Calculated properties

Crystal  Space group  Case  Method  Remark  Result
Li1 O3 Ru1 (112̄0) surface  #161  film 5.0 angstroms in thickness  MS-PBEl  -  average DOS within approximately ±0.2 eV of the Fermi level 0.530 states/eV per atom
Co2 Ni1 Pd2  #107  -  r²SCAN  -  average DOS within approximately ±0.2 eV of the Fermi level 0.904 states/eV per atom; spin polarization ratio near the Fermi energy -65.39 %; maximum site-projected spin moment 2.099 Bohr magnetons
AuAg2In  P-3m1  (10-10) surface, 13.1 Å film  HSE  doubtful  average DOS within approximately ±0.2 eV of the Fermi level 0.246 states/eV per atom
Bi2 Pd4 Sr1  -  film with its surfaces parallel to the (001) planes, ca. 11 Å thick, in the ordered crystal's own setting  r²SCAN  -  average DOS within approximately ±0.2 eV of the Fermi level 0.615 states/eV per atom
MgLaAu4Zn2  R-3m  (10-10) surface, 6.4 Å film  HSE  -  average DOS within approximately ±0.2 eV of the Fermi level 0.412 states/eV per atom
In2 Mg1 Sr3  #123  -  GGA-PBEsol  doubtful  average DOS within approximately ±0.2 eV of the Fermi level 0.725 states/eV per atom
Al1 Ti2 Zn1 (110) surface  #123  film 3.9 angstroms in thickness  MS1  -  average DOS within approximately ±0.2 eV of the Fermi level 1.553 states/eV per atom
Au1 Rh2 Y4  -  film with its surfaces parallel to the (101̄1) planes, roughly 12 angstroms thick, using the ordered phase's crystallographic axes, outermost yttrium atoms replaced by lutetium  HSE  -  average DOS within approximately ±0.2 eV of the Fermi level 0.614 states/eV per atom
N2 Nb1 Ta1 (101̄0) surface  #189  film 5.9 angstroms in thickness  r2SCAN+SOC  doubtful  average DOS within approximately ±0.2 eV of the Fermi level 0.570 states/eV per atom
Au8 Cu1 (001) surface  #139  film 5.9 angstroms in thickness  HSE  doubtful  average DOS within approximately ±0.2 eV of the Fermi level 0.280 states/eV per atom
MgB2  -  (10-11) film, about 11 Å thick, with Sc for the outermost Mg  r²SCAN  -  average DOS within approximately ±0.2 eV of the Fermi level 0.211 states/eV per atom
Fe2 Pt1  -  film with its surfaces parallel to the (001) planes, roughly 11 angstroms thick  r²SCAN  -  average DOS within approximately ±0.2 eV of the Fermi level 0.796 states/eV per atom; spin polarization ratio near the Fermi energy -62.10 %; maximum site-projected spin moment 3.416 Bohr magnetons
In2Sb2Se3Te3  C2/m  -  rVV10  -  average DOS within approximately ±0.2 eV of the Fermi level 0.366 states/eV per atom; G_VRH 15.55 GPa; aggregate Young's modulus Y (VRH) 40.77 GPa; VRH Poisson's ratio 0.311
Co1 Ti4 (100) surface  #87  film 14.0 angstroms in thickness  BEEF-vdW  -  average DOS within approximately ±0.2 eV of the Fermi level 1.351 states/eV per atom
Ga1 Rh1 Sr1 (101) surface  #129  film 3.7 angstroms in thickness  MVS  doubtful  average DOS within approximately ±0.2 eV of the Fermi level 0.460 states/eV per atom
Ga1 Ti1 Zn1  -  film with its surfaces parallel to the (112̄0) planes, t ≈ 8 Å, outermost Ga atoms replaced with Pb  vdW-DF-cx  -  average DOS within approximately ±0.2 eV of the Fermi level 0.599 states/eV per atom